With r²SCAN, we obtain for TlBa2Cu2CmO7 (Pmm2, no. 25) a magnitude of the spin contribution to the copper magnetic moment in the presence of SOC of 0.47 Bohr magnetons and a Cm-site μ_spin magnitude (incl. SO coupling) of 6.27 Bohr magnetons.
Calculations on Fr2CoF5 (Pmmm) with r²SCAN+U yield a magnitude of the spin contribution to the cobalt magnetic moment in the presence of SOC of 3.11 Bohr magnetons.